Calculated properties

three-step Ni(CO)4/Al(N(CH3)2)3/H2 thermal ALD process for NiAl on Al-terminated NiAl(100), doses: 10 Pa for 2 s then 100 Pa for 10 s then 100 Pa for 10 s, with 5 s purges by a mean-field microkinetic model on RPBE//rev-vdW-DF2 (worse than guessing on published processes) (remark: this model missed its lab check; growth from the precursor alone may be false; the model has no sink for the precursor's carbon, so any that stays limits growth; saturation is unsure, as dense layers rebuild the surface; unlimited, CVD-like growth from an endless supply of gas, off the film's composition, with solid C favoured) → net Al atom uptake per ALD cycle at 400 °C 56 atoms/nm², net Ni atom uptake per ALD cycle at 400 °C 0.17 atoms/nm²
thermal ALD of RhAl on Al/Rh-terminated RhAl(110) from Rh(acac)(CO)2, then AlH3(N(CH3)3), doses: 10 Pa for 2 s then 100 Pa for 10 s, with 5 s purges, acac: acetylacetonate by a mean-field microkinetic model on RPBE//rev-vdW-DF2 (worse than guessing on published processes) (remark: this model missed its lab check; the model has no sink for the precursor's carbon, so any that stays limits growth; saturation is unsure, as dense layers rebuild the surface; the cycles deposit an excess of the co-reactant's metal, with solid Al2O3 favoured; the co-reactant alone keeps depositing its own metal; not yet steady) → net Al atom uptake per ALD cycle at 100 °C 25 atoms/nm², net Rh atom uptake per ALD cycle at 100 °C 0.011 atoms/nm²